Calculated properties

formula	space group	functional	remark	result
KDyTe2	R-3m	DFT (r2SCAN)	-	r2SCAN phonon thermal conductivity in the a direction at 300 K from Boltzmann transport theory 3.25 W m⁻¹ K⁻¹; b-axis κl at T = 300 K obtained by solving the BTE with the r²SCAN functional 3.25 W m⁻¹ K⁻¹; phonon thermal conductivity along the c axis at 300 K from r2SCAN Boltzmann transport calculations 1.57 W m⁻¹ K⁻¹; mean free path above which phonons carry half of the heat at 300 K (Boltzmann transport, r²SCAN) 17.2 nm; isotopically pure average lattice thermal conductivity at 300 K (r2SCAN, BTE) 2.74 W m⁻¹ K⁻¹; four-phonon contribution to the total scattering rate of heat-carrying phonons at 300 K (BTE, r2SCAN) 13.6 %
monoclinic CrMn2SbO6	#14	DFT (r2SCAN)	without scattering by spins	r2SCAN phonon thermal conductivity in the a direction at 300 K from Boltzmann transport theory 3.99 W m⁻¹ K⁻¹; b-axis κl at T = 300 K obtained by solving the BTE with the r²SCAN functional 3.81 W m⁻¹ K⁻¹; phonon thermal conductivity along the c axis at 300 K from r2SCAN Boltzmann transport calculations 4.48 W m⁻¹ K⁻¹; isotopically pure average lattice thermal conductivity at 300 K (r2SCAN, BTE) 4.23 W m⁻¹ K⁻¹; maximum directional lattice thermal conductivity at 300 K from the Boltzmann transport equation with r2SCAN 4.88 W m⁻¹ K⁻¹